PBEsol on r2SCAN geometries predicts that vacancy-mediated migration of silver in ZrC (Fm3̄m) (Zr-site species + V_Zr pair, chemical-potential range cut off by elemental precipitation or spontaneous vacancies, stability against other compounds not imposed) (remark: the same calculation in r2SCAN missed its lab check; a lower resting form isn't counted; an upper bound; a lower path may be missing; diffusion in real samples may be far faster) has a diffusion activation energy at the equilibrium vacancy concentration under Zr-rich conditions of 8.55 eV and a diffusion activation energy at the equilibrium vacancy concentration under C-rich conditions of 7.59 eV.
G0W0@ωB97X-D3(BJ)//ωB97X-D3(BJ) predicts that gaseous GeF3(OH) (name: trifluoro(hydroxy)germane) has a binding energy of occupied level 7, counted from the highest, with levels of like energy grouped of 18.8 eV.
one-shot HSE06 on r2SCAN+rVV10 orbitals and geometries gives a free-standing (011) film of 8 cation layers cut from polar orthorhombic (Pca21) Hf0.5Zr0.5O2 (polar axis c, Hf and Zr in alternate planes, with 1 × (OH⁻ added on the positive face and H⁺ added on the negative face) per 37 Å² cell) (remark: not checked against measurements; the bare film is only metastable; sensitive to the arrangement of H) an ionization energy shift with respect to the bare film (referenced to the bulk band edge, average of both faces) of 0.52 eV.
r2SCAN ΔSCF on r2SCAN+rVV10 geometries gives an F atom (bonded to Nb) of intact adsorbed NbF5 on α-cristobalite SiO₂(101) slab with single (Q3) silanols at a coverage of 4.9 nm⁻² (surface coverage 0.61 nm⁻²) (remark: not checked against measurements) a F 1s core-electron binding-energy shift relative to molecular NbF₅ in the gas phase, F bound to Nb, mean over 5 atoms of -0.71 eV, a ΔBE_i(F 1s) vs. gas-phase NbF₅ (F bonded to Nb), mean over 5 such atoms of 0.03 eV and a final-state (screening) contribution to the F 1s binding-energy shift relative to F bonded to Nb in gaseous NbF₅, averaged over 5 such atoms of -0.74 eV.